Calculated properties

When the (110) surface of PuTe (space group Fm-3m) (8.7 Å film) is calculated with DFT (PBEsol), the density of states N(E) averaged over approximately E$_{F}$ ± 0.2 eV is 4.361 states/eV per atom, the degree of spin polarisation around E$_{F}$ is 95.82 % and the largest single-site spin moment (m$_{max}$) is 5.382 μB.
We ran SOGGA on the (100) surface of Ti2Ni2Ga (space group P4/mbm) (10.0 Å film) and found that its density of states N(E) averaged over approximately E$_{F}$ ± 0.2 eV is 1.066 states/eV per atom.
When a (11-20) slab of Ga$_{2}$Pd$_{2}$LaBa (space group P-3m1) (film thickness 6.8 Å) is calculated with DFT (PBEsol), the density of states N(E) averaged over approximately E$_{F}$ ± 0.2 eV is 0.719 states/eV per atom.
We ran HSE06 hybrid DFT on a (10-10) slab of SnMn (space group P6/mmm) (film thickness 12.3 Å) and found that its density of states N(E) averaged over approximately E$_{F}$ ± 0.2 eV is 0.391 states/eV per atom, its degree of spin polarisation around E$_{F}$ is -25.29 % and its largest single-site spin moment (m$_{max}$) is 4.175 μB.
When a (110) slab of Co$_{5}$Ir$_{4}$ (space group I4/mmm) (film thickness 11.0 Å) is calculated with DFT-LDA, the density of states N(E) averaged over approximately E$_{F}$ ± 0.2 eV is 1.730 states/eV per atom, the degree of spin polarisation around E$_{F}$ is -21.34 % and the largest single-site spin moment (m$_{max}$) is 1.482 μB.
When a (010)-oriented slab of Pt$_{5}$Cr (approx. thickness 12 Å, Ni instead of the outermost Pt) is calculated with DFT (PBEsol), the density of states N(E) averaged over approximately E$_{F}$ ± 0.2 eV is 1.349 states/eV per atom, the degree of spin polarisation around E$_{F}$ is 51.07 % and the largest single-site spin moment (m$_{max}$) is 2.149 μB.
When a (100) slab of NiSrGe$_{2}$ (space group Cmmm) (film thickness 4.1 Å) is calculated with DFT (PBEsol), the density of states N(E) averaged over approximately E$_{F}$ ± 0.2 eV is 0.654 states/eV per atom.
When YRhAl4Ge2 (space group R-3m) is calculated with TASK, the density of states N(E) averaged over approximately E$_{F}$ ± 0.2 eV is 0.198 states/eV per atom.
When a (110) slab of AgZrHfMg (space group P4mm) (film thickness 11.1 Å) is calculated with r2SCAN meta-GGA, the density of states N(E) averaged over approximately E$_{F}$ ± 0.2 eV is 0.856 states/eV per atom.
When a (001) slab of GaY$_{2}$Te (space group Cmcm) (film thickness 6.2 Å) is calculated with r2SCAN+SOC, the density of states N(E) averaged over approximately E$_{F}$ ± 0.2 eV is 1.056 states/eV per atom.
When USi$_{3}$ (space group Pm-3m) is calculated with HSE06 hybrid DFT, the density of states N(E) averaged over approximately E$_{F}$ ± 0.2 eV is 0.496 states/eV per atom and the Fermi velocity averaged over the Fermi surface is 5.806 10⁵ m/s.
We ran r2SCAN+SOC on Ir$_{2}$SrGe$_{2}$ (space group I4/mmm) and found that its density of states N(E) averaged over approximately E$_{F}$ ± 0.2 eV is 0.242 states/eV per atom.
We ran WC on the (001) surface of RuN2 (space group Pnnm) (4.0 Å film) and found that its density of states N(E) averaged over approximately E$_{F}$ ± 0.2 eV is 0.519 states/eV per atom.
We ran DFT (PBEsol) on a (110) slab of MgBa$_{5}$ (space group P4/mmm) (film thickness 12.3 Å) and found that its density of states N(E) averaged over approximately E$_{F}$ ± 0.2 eV is 1.667 states/eV per atom.
When a (10-10)-oriented slab of AlAuNiZr (with a thickness of about 11 Å) is calculated with r2SCAN meta-GGA, the density of states N(E) averaged over approximately E$_{F}$ ± 0.2 eV is 0.592 states/eV per atom.
We ran DFT (PBEsol) on a (010)-oriented slab of PtIr$_{2}$ (with a thickness of about 12 Å) and found that its density of states N(E) averaged over approximately E$_{F}$ ± 0.2 eV is 1.094 states/eV per atom.
When a (100) slab of Zr$_{2}$Sr$_{2}$Sb$_{2}$OF$_{2}$ (space group I4/mmm) (film thickness 8.6 Å) is calculated with SOGGA, the density of states N(E) averaged over approximately E$_{F}$ ± 0.2 eV is 0.357 states/eV per atom.
When a (110) slab of TlLi (space group Pm-3m) (film thickness 21.7 Å) is calculated with rev-vdW-DF2 (remark: doubtful), the density of states N(E) averaged over approximately E$_{F}$ ± 0.2 eV is 0.324 states/eV per atom.
When a (100) slab of Zn$_{9}$Sc$_{2}$Ca (space group C2/m) (film thickness 8.5 Å) is calculated with SG4, the density of states N(E) averaged over approximately E$_{F}$ ± 0.2 eV is 0.683 states/eV per atom.
When a (010) slab of Sn$_{3}$HgSbP (space group P2$_{1}$/m) (film thickness 6.0 Å) is calculated with GAM, the density of states N(E) averaged over approximately E$_{F}$ ± 0.2 eV is 0.242 states/eV per atom.
When a (100) slab of Ga$_{2}$Au$_{8}$Sc (space group P-1) (film thickness 9.9 Å) is calculated with v2-sregTM, the density of states N(E) averaged over approximately E$_{F}$ ± 0.2 eV is 0.352 states/eV per atom.
When the (110) surface of Sc3Ir2Cu (space group P4/mmm) (4.4 Å film) is calculated with r2SCAN meta-GGA (remark: doubtful), the density of states N(E) averaged over approximately E$_{F}$ ± 0.2 eV is 0.629 states/eV per atom.
When a (10-10) slab of InY$_{3}$Mg$_{2}$ (space group P-3m1) (film thickness 9.1 Å) is calculated with optB86b-vdW, the density of states N(E) averaged over approximately E$_{F}$ ± 0.2 eV is 1.236 states/eV per atom.
When the (010) surface of NbW2Mo (space group Immm) (9.0 Å film) is calculated with r2SCAN+SOC, the density of states N(E) averaged over approximately E$_{F}$ ± 0.2 eV is 0.617 states/eV per atom.